HSE gives Ni on Ga's site in zinc-blende GaAs (F-43m) (remark: a charge may not be stable; this method missed its lab check) a lowest stable charge state of -2 e.

HSE gives Ag_Zn in zinc indium gallium oxide ZnInGaO4 (R3m) a lowest stable charge state of -1 e.

r2SCAN with HSE06 band edges gives Cr_i in monoclinic HfO2 (remark: a lower state may be missing; a charge may not be stable) a lowest stable charge state of -2 e.

r2SCAN with HSE06 band edges predicts that B on O's site in Dy2O3 (Ia-3) (remark: a charge may not be stable; a further charge may be stable) has a lowest stable charge state of -3 e.

r2SCAN with HSE06 band edges gives Ni_Sc in scandium aluminum nitride ScAl7N8 (Cm) (an ordered alloy) (remark: this method missed its lab check) a lowest stable charge state of -2 e.

DD-RSH-CAM predicts that Cd on Ge's site in GeSi3 (P-4m2) (an ordered alloy) (remark: a charge may not be stable; a further charge may be stable; this method missed its lab check) has a lowest stable charge state of -2 e.

r2SCAN+rVV10 with HSE06 band edges gives Bi_W in tungstenite (WS2) (P63/mmc) (remark: a charge may not be stable; this method missed its lab check) a lowest stable charge state of -2 e.

HSE gives Hf_W in 2H-WSe2 a lowest stable charge state of -2 e.

DD-RSH-CAM gives Zn_Ba in tetragonal TiBaO3 (P4mm) (remark: the perfect host is probably unstable at 0 K; a further charge may be stable) a lowest stable charge state of 0.00 e.

HSE predicts that Cl on O's site in Si2ON2 (Cmc21) (remark: the carriers may be the host's own; a charge may not be stable; a further charge may be stable; this method missed its lab check) has a lowest stable charge state of -1 e.

r2SCAN with HSE06 band edges gives Cu_Si in 3C-SiC (remark: a charge may not be stable; a further charge may be stable; this method missed its lab check) a lowest stable charge state of -2 e.

DD-RSH-CAM gives C_S in zinc-blende CdS (F-43m) (remark: a further charge may be stable; a charge may not be stable) a lowest stable charge state of -2 e.